First-principles data

Formula; System; Functional; Result
gaseous TaCl3(NEtMe); name: trichloro(ethylmethylamido)tantalum; ωB97X-D3(BJ); "shortest Ta-Cl distance (center to ligand) 2.297 Å; longest Ta-Cl distance (center to ligand) 2.314 Å; Ta-N distance 1.921 Å; smallest Cl-Ta-Cl angle 103 degrees; largest Cl-Ta-Cl angle 126 degrees; smallest Cl-Ta-N angle 102 degrees"
gaseous TaCl4(NMe2); -; PBE0-D3(BJ); "shortest Ta-Cl distance (centre to ligand) 2.316 Å; longest Ta-Cl distance (centre to ligand) 2.329 Å; Ta-N distance (centre to ligand) 1.899 Å; intrinsic atomic orbital charge on the central Ta 1.37 e; Bader charge on the central Ta 2.62 e"
gaseous TaCl4(OSiMe3)⁺; doublet, in loosely held pieces, cation of: tetrachloro(trimethylsiloxo)tantalum; ωB97X-D3(BJ); "shortest Ta-Cl distance 2.227 Å; Ta-O distance 1.847 Å"
gaseous TaCl5(NMe3); -; PBE0-D3(BJ); "shortest Ta-Cl distance (centre to ligand) 2.269 Å; longest Ta-Cl distance (centre to ligand) 2.331 Å; Ta-N distance (centre to ligand) 2.491 Å; intrinsic atomic orbital charge on the central Ta 1.32 e; Bader charge on the central Ta 2.66 e"
gaseous TaCl5(thf)⁻; doublet, anion of: pentachloro(tetrahydrofuran)tantalum; ωB97X-D3(BJ); "shortest Ta-Cl distance (center to ligand) 2.358 Å; longest Ta-Cl distance (center to ligand) 2.402 Å; Ta-O distance 2.215 Å; smallest Cl-Ta-Cl angle 88 degrees; largest Cl-Ta-Cl angle 172 degrees; smallest Cl-Ta-O angle 84 degrees"
gaseous TaCl5(py); py: pyridine; PBE0-D3(BJ); "shortest Ta-Cl distance (centre to ligand) 2.270 Å; longest Ta-Cl distance (centre to ligand) 2.329 Å; Ta-N distance (centre to ligand) 2.347 Å; intrinsic atomic orbital charge on the central Ta 1.32 e; Bader charge on the central Ta 2.69 e"
gaseous TaCl3(OEt)⁻; singlet, anion of: trichloro(ethoxo)tantalum; ωB97X-D3(BJ); "shortest Ta-Cl distance (center to ligand) 2.366 Å; longest Ta-Cl distance (center to ligand) 2.397 Å; Ta-O distance 1.885 Å; smallest Cl-Ta-Cl angle 88 degrees; largest Cl-Ta-Cl angle 178 degrees; smallest Cl-Ta-O angle 87 degrees"
gaseous TaCl4(NSi2H6)⁻; doublet, anion of: tetrachloro(disilylamido)tantalum; ωB97X-D3(BJ); "shortest Ta-Cl distance (center to ligand) 2.353 Å; longest Ta-Cl distance (center to ligand) 2.422 Å; Ta-N distance 1.971 Å; smallest Cl-Ta-Cl angle 90 degrees; largest Cl-Ta-Cl angle 179 degrees; smallest Cl-Ta-N angle 90 degrees"
gaseous TaCl4(NEt2)⁻; doublet, anion of: tetrachloro(diethylamido)tantalum; ωB97X-D3(BJ); "shortest Ta-Cl distance (center to ligand) 2.368 Å; longest Ta-Cl distance (center to ligand) 2.434 Å; Ta-N distance 1.965 Å; smallest Cl-Ta-Cl angle 88 degrees; largest Cl-Ta-Cl angle 171 degrees; smallest Cl-Ta-N angle 94 degrees"
gaseous TaCl4(Me-amd); Me-amd: N,N'-dimethylacetamidinato; PBE0-D3(BJ); "shortest Ta-Cl distance (centre to ligand) 2.311 Å; longest Ta-Cl distance (centre to ligand) 2.344 Å; shortest Ta-N distance (centre to ligand) 2.117 Å; longest Ta-N distance (centre to ligand) 2.120 Å; intrinsic atomic orbital charge on the central Ta 1.42 e; Bader charge on the central Ta 2.72 e"
gaseous TaCl4(OPh)⁺; doublet, cation of: tetrachloro(phenoxo)tantalum; ωB97X-D3(BJ); "shortest Ta-Cl distance (center to ligand) 2.235 Å; longest Ta-Cl distance (center to ligand) 2.259 Å; Ta-O distance 2.071 Å; smallest Cl-Ta-Cl angle 93 degrees; largest Cl-Ta-Cl angle 122 degrees; smallest Cl-Ta-O angle 84 degrees"
gaseous TaCl3Br2⁻; doublet, anion of: dibromotrichlorotantalum; ωB97X-D3(BJ); "shortest Ta-Cl distance (center to ligand) 2.321 Å; longest Ta-Cl distance (center to ligand) 2.398 Å; shortest Ta-Br distance (center to ligand) 2.480 Å; longest Ta-Br distance (center to ligand) 2.556 Å; Br-Ta-Br angle 90 degrees; smallest Br-Ta-Cl angle 90 degrees"
gaseous TaCl3(OiPr)2; -; PBE0-D3(BJ); "shortest Ta-Cl distance (centre to ligand) 2.308 Å; longest Ta-Cl distance (centre to ligand) 2.386 Å; Ta-O distance (centre to ligand) 1.834 Å; intrinsic atomic orbital charge on the central Ta 1.56 e; Bader charge on the central Ta 2.81 e"